Calculated properties

[PBEsol+DMFT] TiBiO3 (space group R-3c): maximum dynamically screened moment of a d shell in the paramagnetic state = 0.303 Bohr magnetons, largest instantaneous d-shell magnetic moment = 1.280 Bohr magnetons, quasiparticle mass renormalisation = 1.624
[PBEsol+DMFT] CsFe2P2 (space group I4/mmm): maximum dynamically screened moment of a d shell in the paramagnetic state = 0.346 Bohr magnetons, largest instantaneous d-shell magnetic moment = 1.730 Bohr magnetons, quasiparticle mass renormalisation = 1.448
[PBEsol+DMFT] V2InN (space group R3m): maximum dynamically screened moment of a d shell in the paramagnetic state = 0.316 Bohr magnetons, largest instantaneous d-shell magnetic moment = 1.885 Bohr magnetons, quasiparticle mass renormalisation = 1.369
[PBEsol+DMFT] Cs2NbBr4I2 (space group I4/mmm): maximum dynamically screened moment of a d shell in the paramagnetic state = 0.964 Bohr magnetons, largest instantaneous d-shell magnetic moment = 1.690 Bohr magnetons
[PBEsol+DMFT] Sn2FeMn3F12 (space group C2, no. 5): maximum dynamically screened moment of a d shell in the paramagnetic state = 4.915 Bohr magnetons, largest instantaneous d-shell magnetic moment = 4.924 Bohr magnetons
[PBEsol+DMFT] Sn4Mn4YLa2 (space group Immm, no. 71) (remark: not the ground state): maximum dynamically screened moment of a d shell in the paramagnetic state = 3.696 Bohr magnetons, largest instantaneous d-shell magnetic moment = 3.802 Bohr magnetons
[PBEsol+DMFT] La4NiPdN4 (space group Cmmm): maximum dynamically screened moment of a d shell in the paramagnetic state = 0.006 Bohr magnetons, largest instantaneous d-shell magnetic moment = 0.782 Bohr magnetons, quasiparticle mass renormalisation = 1.010
[PBEsol+DMFT] TiMoCo (space group P3m1): maximum dynamically screened moment of a d shell in the paramagnetic state = 0.438 Bohr magnetons, largest instantaneous d-shell magnetic moment = 1.787 Bohr magnetons, quasiparticle mass renormalisation = 1.504
[PBEsol+DMFT] In2Ni12CrV (space group I4/mmm, no. 139): maximum dynamically screened moment of a d shell in the paramagnetic state = 2.055 Bohr magnetons, largest instantaneous d-shell magnetic moment = 2.809 Bohr magnetons
[PBEsol+DMFT] MoCo5Pt6 (space group Immm), at 2 GPa: maximum dynamically screened moment of a d shell in the paramagnetic state = 1.476 Bohr magnetons, largest instantaneous d-shell magnetic moment = 1.839 Bohr magnetons, quasiparticle mass renormalisation = 2.664
[PBEsol+DMFT] SnNiMn (space group P63/mmc, no. 194): maximum dynamically screened moment of a d shell in the paramagnetic state = 3.233 Bohr magnetons, largest instantaneous d-shell magnetic moment = 3.441 Bohr magnetons
[PBEsol+DMFT] Ni4LaGe (space group Cmmm, no. 65): maximum dynamically screened moment of a d shell in the paramagnetic state = 0.076 Bohr magnetons, largest instantaneous d-shell magnetic moment = 1.012 Bohr magnetons, quasiparticle mass renormalisation = 1.352
[PBEsol+DMFT] Mn2LaSi2N (space group Cmmm, no. 65): maximum dynamically screened moment of a d shell in the paramagnetic state = 2.299 Bohr magnetons, largest instantaneous d-shell magnetic moment = 2.797 Bohr magnetons
[PBEsol+DMFT] β-molybdenum disilicide: maximum dynamically screened moment of a d shell in the paramagnetic state = 0.000 Bohr magnetons, largest instantaneous d-shell magnetic moment = 1.676 Bohr magnetons
[PBEsol+DMFT] Al2NiCo3 (space group Cm, no. 8), -0.8% (100) biaxial strain: maximum dynamically screened moment of a d shell in the paramagnetic state = 0.563 Bohr magnetons, largest instantaneous d-shell magnetic moment = 1.515 Bohr magnetons, quasiparticle mass renormalisation = 1.808
[PBEsol+DMFT] Ni4NdSi (space group Cmmm, no. 65): maximum dynamically screened moment of a d shell in the paramagnetic state = 0.066 Bohr magnetons, largest instantaneous d-shell magnetic moment = 1.007 Bohr magnetons, quasiparticle mass renormalisation = 1.286
[PBEsol+DMFT] SnVTa2Se8 (space group P3m1, no. 156), uniaxial [11-20] strain of -3%: maximum dynamically screened moment of a d shell in the paramagnetic state = 1.209 Bohr magnetons, largest instantaneous d-shell magnetic moment = 2.135 Bohr magnetons, quasiparticle mass renormalisation = 1.722
[PBEsol+DMFT] FeCoNi (space group Pnma): maximum dynamically screened moment of a d shell in the paramagnetic state = 1.831 Bohr magnetons, largest instantaneous d-shell magnetic moment = 2.392 Bohr magnetons
[PBEsol+DMFT] 2H-molybdenum ditelluride (space group P63/mmc, no. 194), +4.5% shear, axes [11-20] and [0001]: maximum dynamically screened moment of a d shell in the paramagnetic state = 0.081 Bohr magnetons, largest instantaneous d-shell magnetic moment = 1.785 Bohr magnetons
[PBEsol+DMFT] Al2AgNi6 (space group Fmmm, no. 69), in the unit cell of Pd6AgAl2: maximum dynamically screened moment of a d shell in the paramagnetic state = 0.353 Bohr magnetons, largest instantaneous d-shell magnetic moment = 1.029 Bohr magnetons, quasiparticle mass renormalisation = 2.200
[PBEsol+DMFT] Co2Ag2In3Sb3 (space group P3m1, no. 156), uniaxial [1-100] strain of -1.2%: maximum dynamically screened moment of a d shell in the paramagnetic state = 0.181 Bohr magnetons, largest instantaneous d-shell magnetic moment = 1.364 Bohr magnetons, quasiparticle mass renormalisation = 1.232
[PBEsol+DMFT] MnFe6Ge6 (space group P6/mmm), +1% uniaxial strain along [11-20]: maximum dynamically screened moment of a d shell in the paramagnetic state = 3.665 Bohr magnetons, largest instantaneous d-shell magnetic moment = 3.787 Bohr magnetons
[PBEsol+DMFT] MnFe4 (space group C2/m), +3.6% biaxial strain in the (001) plane, other dimensions held: maximum dynamically screened moment of a d shell in the paramagnetic state = 2.395 Bohr magnetons, largest instantaneous d-shell magnetic moment = 2.949 Bohr magnetons
[PBEsol+DMFT] SnIrMnTi (space group F-43m, no. 216): maximum dynamically screened moment of a d shell in the paramagnetic state = 0.257 Bohr magnetons, largest instantaneous d-shell magnetic moment = 1.882 Bohr magnetons, quasiparticle mass renormalisation = 1.441